Task: estimate the r²SCAN result for tin(II) metaphosphate (SnP$_2$O$_6$) (R$\bar{3}$).
Answer: ΔE$_f$ -2.09 eV/atom

Task: estimate the r2SCAN+U result for FeF3 (Pm-3m).
Answer: maximum local moment m$_{max}$ 4.08 μ_B, saturation magnetisation μ_0M_s 0.00 T and energy by which FM order is favored over the best competing order -175 meV per magnetic atom
As measured, FeF3 (R-3c) has a saturation magnetisation of 0.004 T (300 K, weak net moment of antiferromagnet). As measured, FeF3 (pyrochlore, Fd-3m) has an ordered moment of 3.32 μB (for Fe, neutron diffraction).